Calculated properties

orthorhombic Mg₄AuHg (Pmc2₁) by r2SCAN meta-GGA → phonon contribution to the resistivity at T = 300 K along the best-conducting axis 7.84 μΩ-cm
rhombohedral ZrB (zirconium monoboride) (R-3m) by GGA-PBEsol → phonon contribution to the resistivity at T = 300 K along the best-conducting axis 11.88 μΩ-cm, electrical resistivity anisotropy ratio (max/min) 4.33, phonon contribution to the electrical resistivity at 77 K (Ziman formula) 1.63 μΩ-cm, temperature coefficient of the phonon-limited resistivity at 300 K 0.408 % per K, τ_Drude(300 K) 22.0 fs, unscreened plasma energy ħω_p calculated with the PBEsol functional 3.73 eV
orthorhombic Zr₄AlN₂ (Cmcm) by GGA-PBEsol → phonon contribution to the resistivity at T = 300 K along the best-conducting axis 18.39 μΩ-cm, electrical resistivity anisotropy ratio (max/min) 4.56, phonon contribution to the electrical resistivity at 77 K (Ziman formula) 3.94 μΩ-cm, temperature coefficient of the phonon-limited resistivity at 300 K 0.409 % per K, τ_Drude(300 K) 13.2 fs, unscreened plasma energy ħω_p calculated with the PBEsol functional 3.22 eV
alpha-V₃S by r2SCAN meta-GGA → phonon contribution to the resistivity at T = 300 K along the best-conducting axis 126.85 μΩ-cm
orthorhombic Sc₅PS₄ (Immm) by GGA-PBEsol → phonon contribution to the resistivity at T = 300 K along the best-conducting axis 21.43 μΩ-cm, electrical resistivity anisotropy ratio (max/min) 1.06, phonon contribution to the electrical resistivity at 77 K (Ziman formula) 2.83 μΩ-cm, temperature coefficient of the phonon-limited resistivity at 300 K 0.375 % per K, τ_Drude(300 K) 6.5 fs, unscreened plasma energy ħω_p calculated with the PBEsol functional 5.82 eV
cubic ScHf₆N₈ (Fm-3m) by GGA-PBEsol → phonon contribution to the resistivity at T = 300 K along the best-conducting axis 14.24 μΩ-cm, electrical resistivity anisotropy ratio (max/min) 1.00, phonon contribution to the electrical resistivity at 77 K (Ziman formula) 1.38 μΩ-cm, temperature coefficient of the phonon-limited resistivity at 300 K 0.458 % per K, τ_Drude(300 K) 11.4 fs, unscreened plasma energy ħω_p calculated with the PBEsol functional 5.49 eV
orthorhombic ordered ScSe₀.₂₅S₀.₇₅ (Cmmm) by r2SCAN meta-GGA → phonon contribution to the resistivity at T = 300 K along the best-conducting axis 34.10 μΩ-cm
Pd7ZnP2 (I4/mmm) by GGA-PBEsol → phonon contribution to the resistivity at T = 300 K along the best-conducting axis 12.80 μΩ-cm, electrical resistivity anisotropy ratio (max/min) 1.35, phonon contribution to the electrical resistivity at 77 K (Ziman formula) 2.70 μΩ-cm, temperature coefficient of the phonon-limited resistivity at 300 K 0.361 % per K, τ_Drude(300 K) 14.6 fs, unscreened plasma energy ħω_p calculated with the PBEsol functional 4.65 eV
TiP-type zirconium monoarsenide by GGA-PBEsol → phonon contribution to the resistivity at T = 300 K along the best-conducting axis 27.51 μΩ-cm, electrical resistivity anisotropy ratio (max/min) 1.47, phonon contribution to the electrical resistivity at 77 K (Ziman formula) 4.23 μΩ-cm, temperature coefficient of the phonon-limited resistivity at 300 K 0.370 % per K, τ_Drude(300 K) 19.2 fs, unscreened plasma energy ħω_p calculated with the PBEsol functional 2.88 eV
δ′-NbN (P63/mmc) by r2SCAN meta-GGA → phonon contribution to the resistivity at T = 300 K along the best-conducting axis 15.35 μΩ-cm
Sc3Pt2In3 (P-62m) by GGA-PBEsol → phonon contribution to the resistivity at T = 300 K along the best-conducting axis 14.64 μΩ-cm, electrical resistivity anisotropy ratio (max/min) 3.26, phonon contribution to the electrical resistivity at 77 K (Ziman formula) 4.81 μΩ-cm, temperature coefficient of the phonon-limited resistivity at 300 K 0.356 % per K, τ_Drude(300 K) 10.1 fs, unscreened plasma energy ħω_p calculated with the PBEsol functional 4.21 eV
rhombohedral Sr₂N (strontium subnitride) (R-3m) by r2SCAN meta-GGA → phonon contribution to the resistivity at T = 300 K along the best-conducting axis 5.79 μΩ-cm
trigonal FeCo₄Al (P3m1) by GGA-PBEsol → phonon contribution to the resistivity at T = 300 K along the best-conducting axis 6.68 μΩ-cm, mean current spin polarization ⟨P⟩ (e-ph scattering only) 94 %, absolute value of the average spin polarisation of the phonon-limited current 94 %, largest phonon-limited transport spin polarisation along any direction 97 %
Sc3SiSe2 (C2/c) by GGA-PBEsol → phonon contribution to the resistivity at T = 300 K along the best-conducting axis 18.58 μΩ-cm, electrical resistivity anisotropy ratio (max/min) 1.19, phonon contribution to the electrical resistivity at 77 K (Ziman formula) 2.25 μΩ-cm, temperature coefficient of the phonon-limited resistivity at 300 K 0.387 % per K, τ_Drude(300 K) 16.9 fs, unscreened plasma energy ħω_p calculated with the PBEsol functional 3.82 eV
orthorhombic HoRu₂SiC (Cmcm) by GGA-PBEsol → phonon contribution to the resistivity at T = 300 K along the best-conducting axis 27.81 μΩ-cm, electrical resistivity anisotropy ratio (max/min) 1.87, phonon contribution to the electrical resistivity at 77 K (Ziman formula) 4.89 μΩ-cm, temperature coefficient of the phonon-limited resistivity at 300 K 0.392 % per K, τ_Drude(300 K) 11.4 fs, unscreened plasma energy ħω_p calculated with the PBEsol functional 3.41 eV
hexagonal Mg₂InN (P6₃/mmc) by r2SCAN meta-GGA → phonon contribution to the resistivity at T = 300 K along the best-conducting axis 29.75 μΩ-cm
hexagonal LiMgIn (P6₃/mmc) by r2SCAN meta-GGA → phonon contribution to the resistivity at T = 300 K along the best-conducting axis 13.68 μΩ-cm
hexagonal SrCu₂ (P6/mmm), spin-orbit: if heavy by r2SCAN meta-GGA → phonon contribution to the resistivity at T = 300 K along the best-conducting axis 6.48 μΩ-cm, electrical resistivity anisotropy ratio (max/min) 1.92, ρph(77 K) from Ziman's formula (r2SCAN, with any SOC correction) 1.45 μΩ-cm, r2SCAN phonon-limited temperature coefficient of resistivity α at 300 K with any correction for spin-orbit coupling 0.350 % per K, r2SCAN Drude scattering time τ of electrons at 300 K, including any SOC correction 23.0 fs, r2SCAN plasma energy including any spin-orbit correction 5.25 eV
orthorhombic Sc₂ZnN (Cmcm) by r2SCAN meta-GGA → phonon contribution to the resistivity at T = 300 K along the best-conducting axis 18.11 μΩ-cm
Sc3Se2S2 (C2/m) by r2SCAN meta-GGA → phonon contribution to the resistivity at T = 300 K along the best-conducting axis 25.60 μΩ-cm
tetragonal Li₂PdH₂ (I4/mmm) by GGA-PBEsol → phonon contribution to the resistivity at T = 300 K along the best-conducting axis 7.29 μΩ-cm, electrical resistivity anisotropy ratio (max/min) 12.43, phonon contribution to the electrical resistivity at 77 K (Ziman formula) 0.80 μΩ-cm, temperature coefficient of the phonon-limited resistivity at 300 K 0.547 % per K, τ_Drude(300 K) 40.3 fs, unscreened plasma energy ħω_p calculated with the PBEsol functional 3.40 eV
monoclinic Nb₈TlC₄ (C2/m) by r2SCAN meta-GGA → phonon contribution to the resistivity at T = 300 K along the best-conducting axis 43.65 μΩ-cm
tetragonal TiNb₄Mo₃ (P4/mmm) by GGA-PBEsol → phonon contribution to the resistivity at T = 300 K along the best-conducting axis 13.49 μΩ-cm, electrical resistivity anisotropy ratio (max/min) 1.84, phonon contribution to the electrical resistivity at 77 K (Ziman formula) 2.24 μΩ-cm, temperature coefficient of the phonon-limited resistivity at 300 K 0.368 % per K, τ_Drude(300 K) 6.9 fs, unscreened plasma energy ħω_p calculated with the PBEsol functional 6.67 eV
hexagonal Ru₂B₃ (P6₃/mmc) by GGA-PBEsol → phonon contribution to the resistivity at T = 300 K along the best-conducting axis 4.45 μΩ-cm, electrical resistivity anisotropy ratio (max/min) 1.87, phonon contribution to the electrical resistivity at 77 K (Ziman formula) 0.36 μΩ-cm, temperature coefficient of the phonon-limited resistivity at 300 K 0.461 % per K, τ_Drude(300 K) 40.2 fs, unscreened plasma energy ħω_p calculated with the PBEsol functional 4.81 eV